Computed values

## beta-Ga2O3 [C2/m], Se on O's site, charge +1, spin 1/2, on the O site with 3 Ga at a mean 1.91 Å, about C1 symmetry, nucleus: O with 4 Ga at 1.88 to 2.14 Å, 2.98 Å from the atom with the most spin
DFT-HSE06 results
remark: this charge is never the stable one
Fermi contact hyperfine coupling a_iso of ¹⁷O: -15.5 MHz
¹⁷O anisotropic HFCC A_aniso (A∥ = A_iso + 2A_aniso): -4.92 MHz
C_Q(¹⁷O): -1.99 MHz
asymmetry parameter η: 0.44
site spin magnetisation (Voronoi-cell integration): 0.029 electrons
spin-up minus spin-down s occupation in the atom's PAW sphere: 0.002 electrons

## ordered Hf0.5Zr0.5O2 [Pc, #7], v_O-W_Hf, polar orthorhombic phase, Hf and Zr in alternate (001) planes, charge +1, spin 1/2, on the O site with 2 Hf and 2 Zr at a mean 2.19 Å, about C1 symmetry, nucleus: O with 1 W at 2.03 Å, 1 Zr at 2.11 Å and 1 Hf at 2.12 Å, 2.03 Å from the atom with the most spin
r2SCAN on HSE06 geometries results
remark: in a test radical the isotropic part was over 25% off the all-electron value
Fermi contact hyperfine coupling a_iso of ¹⁷O: 2.12 MHz
¹⁷O anisotropic HFCC A_aniso (A∥ = A_iso + 2A_aniso): -3.10 MHz

## monoclinic HfO2 [P21/c], Te on O's site, charge -1, spin 1/2, on the O site with 3 Hf at a mean 2.08 Å, about C1 symmetry, nucleus: O with 3 Hf at 2.05 to 2.24 Å, 2.24 Å from the atom with the most spin
PBEsol on HSE06 geometries results
Fermi contact hyperfine coupling a_iso of ¹⁷O: -1.46 MHz
¹⁷O anisotropic HFCC A_aniso (A∥ = A_iso + 2A_aniso): -1.63 MHz
C_Q(¹⁷O): 1.58 MHz
site spin magnetisation (Voronoi-cell integration): 0.042 electrons

## α-Al2O3 [R-3c, #167], H_i-Hf_Al, charge +1, spin 1/2, about C1 symmetry, nucleus: O with 3 Al at 1.86 to 1.99 Å, 1 Hf at 2.00 Å and 1 H at 2.10 Å, 2.1 Å from the atom with the most spin, mean of 2 alike
DFT-HSE06 results
remark: this charge is never the stable one
Fermi contact hyperfine coupling a_iso of ¹⁷O: -9.40 MHz
¹⁷O anisotropic HFCC A_aniso (A∥ = A_iso + 2A_aniso): -7.74 MHz
site spin magnetisation (Voronoi-cell integration): 0.040 electrons
spin-up minus spin-down s occupation in the atom's PAW sphere: 0.001 electrons
local p-channel spin population (PAW-sphere projection): 0.033 electrons

## ZrSiO4 [I41/amd], vacancy of O, charge +1, spin 1/2, about Cs symmetry, nucleus: O with 1 Si at 1.61 Å and 2 Zr at 2.23 to 2.24 Å, 1.61 Å from the atom with the most spin
PBEsol on HSE06 geometries results
remark: this charge is never the stable one
Fermi contact hyperfine coupling a_iso of ¹⁷O: -43.3 MHz
¹⁷O anisotropic HFCC A_aniso (A∥ = A_iso + 2A_aniso): -12.9 MHz
C_Q(¹⁷O): 3.31 MHz
site spin magnetisation (Voronoi-cell integration): 0.084 electrons

## monoclinic ZrO2 [P21/c, #14], Mo_Zr, charge -1, spin 3/2, about C1 symmetry, nucleus: O with 3 Zr at 2.09 to 2.16 Å, 2.73 Å from the atom with the most spin
DD-PBE0 on HSE06 geometries results
Fermi contact hyperfine coupling a_iso of ¹⁷O: -10.8 MHz
¹⁷O anisotropic HFCC A_aniso (A∥ = A_iso + 2A_aniso): -1.65 MHz
C_Q(¹⁷O): 1.59 MHz
site spin magnetisation (Voronoi-cell integration): 0.047 electrons

## bixbyite In2O3, Mo_In, charge +2, spin 1/2, on the In site with 6 O at a mean 2.19 Å, about C2 symmetry, nucleus: O with 1 Mo at 1.93 Å and 3 In at 2.29 to 2.36 Å, 1.93 Å from the atom with the most spin, mean of 2 alike
DD-PBE0 on HSE06 geometries results
Fermi contact hyperfine coupling a_iso of ¹⁷O: -2.90 MHz
¹⁷O anisotropic HFCC A_aniso (A∥ = A_iso + 2A_aniso): -7.92 MHz
C_Q(¹⁷O): 2.57 MHz
site spin magnetisation (Voronoi-cell integration): 0.049 electrons

## anatase TiO2, Co_Ti, charge -2, spin 3/2, about C2 symmetry, nucleus: O with 2 Ti at 1.86 to 1.87 Å and 1 Co at 2.13 Å, 2.13 Å from the atom with the most spin, mean of 2 alike
DD-PBE0 on HSE06 geometries results
Fermi contact hyperfine coupling a_iso of ¹⁷O: -11.4 MHz
¹⁷O anisotropic HFCC A_aniso (A∥ = A_iso + 2A_aniso): -2.70 MHz
C_Q(¹⁷O): 1.28 MHz
site spin magnetisation (Voronoi-cell integration): 0.048 electrons

## MgO [Fm-3m, #225], Na_Mg, charge 0, spin 1/2, about Cs symmetry, nucleus: O with 5 Mg at 2.13 to 2.17 Å and 1 Na at 2.23 Å, with the most spin
PBEsol on HSE06 geometries results
remark: HSE06, which gave the structure, may spread the hole too far; its structure isn't quite that of the measured centre
Fermi contact hyperfine coupling a_iso of ¹⁷O: -7.76 MHz
¹⁷O anisotropic HFCC A_aniso (A∥ = A_iso + 2A_aniso): -35.8 MHz
C_Q(¹⁷O): -3.66 MHz
site spin magnetisation (Voronoi-cell integration): 0.246 electrons

## InGaZnO4 [P2/m, #10], Zn_Ga-W_In, Ga and Zn ordered in rows, charge +1, spin 1/2, on the In site with 6 O at a mean 2.19 Å, about C1 symmetry, nucleus: O with 1 W at 2.03 Å, 1 Zn at 2.04 Å and 2 In at 2.21 to 2.24 Å, 2.03 Å from the atom with the most spin
PBEsol on HSE06 geometries results
Fermi contact hyperfine coupling a_iso of ¹⁷O: -8.35 MHz
¹⁷O anisotropic HFCC A_aniso (A∥ = A_iso + 2A_aniso): -3.93 MHz
C_Q(¹⁷O): -0.71 MHz
site spin magnetisation (Voronoi-cell integration): 0.041 electrons

## cubic Y2O3 [Ia-3, #206], Al_Y, charge +2, spin 1, on the Y site with 6 O at a mean 2.28 Å, about C2 symmetry, nucleus: O with 1 Al at 1.85 Å and 3 Y at 2.43 to 2.66 Å, 2.81 Å from the atom with the most spin, mean of 2 alike
DD-PBE0 on HSE06 geometries results
Fermi contact hyperfine coupling a_iso of ¹⁷O: -5.65 MHz
¹⁷O anisotropic HFCC A_aniso (A∥ = A_iso + 2A_aniso): -4.37 MHz
C_Q(¹⁷O): -2.13 MHz
site spin magnetisation (Voronoi-cell integration): 0.090 electrons

## rutile GeO2, Tc_Ge, charge +2, spin 1/2, about D2h symmetry, nucleus: O with 3 Ge at 1.88 to 1.93 Å, 3.33 Å from the atom with the most spin, mean of 4 alike
DFT-HSE06 results
Fermi contact hyperfine coupling a_iso of ¹⁷O: -0.46 MHz
¹⁷O anisotropic HFCC A_aniso (A∥ = A_iso + 2A_aniso): -0.27 MHz
C_Q(¹⁷O): 7.85 MHz
asymmetry parameter η: 0.01
site spin magnetisation (Voronoi-cell integration): 0.000 electrons

## HfSiO4 [I41/amd], Si on Hf's site next to Si on Hf's site, charge +3, spin 3/2, about C1 symmetry, nucleus: O with 1 Si at 1.68 Å and 1 Hf at 2.18 Å, 2.82 Å from the atom with the most spin
DD-PBE0 on HSE06 geometries results
Fermi contact hyperfine coupling a_iso of ¹⁷O: -18.2 MHz
¹⁷O anisotropic HFCC A_aniso (A∥ = A_iso + 2A_aniso): -42.3 MHz
C_Q(¹⁷O): -13.9 MHz
site spin magnetisation (Voronoi-cell integration): 0.831 electrons

## rutile SnO2, Cr_Sn, charge +2, spin 1, about C2v symmetry, nucleus: O with 2 Sn at 2.21 Å and 1 Cr at 2.26 Å, 2.26 Å from the atom with the most spin
PBEsol on HSE06 geometries results
Fermi contact hyperfine coupling a_iso of ¹⁷O: -9.96 MHz
¹⁷O anisotropic HFCC A_aniso (A∥ = A_iso + 2A_aniso): -37.3 MHz
C_Q(¹⁷O): -3.78 MHz
site spin magnetisation (Voronoi-cell integration): 0.523 electrons

## wurtzite ZnO [P63mc, #186], N_O-Ag_Zn, charge -1, spin 1/2, about C3v symmetry, nucleus: O with 4 Zn at 1.95 to 2.02 Å, 3.08 Å from the atom with the most spin, mean of 3 alike
PBEsol on HSE06 geometries results
Fermi contact hyperfine coupling a_iso of ¹⁷O: -11.2 MHz
¹⁷O anisotropic HFCC A_aniso (A∥ = A_iso + 2A_aniso): -3.39 MHz
C_Q(¹⁷O): 0.48 MHz
site spin magnetisation (Voronoi-cell integration): 0.021 electrons

## hexagonal La2O3 [P-3m1, #164], N_O-Al_La, charge +2, spin 1/2, on the O site with 4 La at a mean 2.39 Å, about C1 symmetry, nucleus: O with 1 N at 1.37 Å and 5 La at 2.70 to 3.11 Å, 1.37 Å from the atom with the most spin
DD-PBE0 on HSE06 geometries results
Fermi contact hyperfine coupling a_iso of ¹⁷O: -24.3 MHz
¹⁷O anisotropic HFCC A_aniso (A∥ = A_iso + 2A_aniso): -43.9 MHz
C_Q(¹⁷O): -11.0 MHz
site spin magnetisation (Voronoi-cell integration): 0.251 electrons

## alpha-quartz SiO2 [P3221, #154], Hf_Si-Hf_Si, charge +1, spin 1/2, about C1 symmetry, nucleus: O with 1 Si at 1.61 Å and 1 Hf at 1.90 Å, 2.51 Å from the atom with the most spin
DFT-HSE06 results
Fermi contact hyperfine coupling a_iso of ¹⁷O: -7.49 MHz
¹⁷O anisotropic HFCC A_aniso (A∥ = A_iso + 2A_aniso): -9.12 MHz
C_Q(¹⁷O): -2.69 MHz
asymmetry parameter η: 0.43
site spin magnetisation (Voronoi-cell integration): 0.049 electrons
spin-up minus spin-down s occupation in the atom's PAW sphere: 0.001 electrons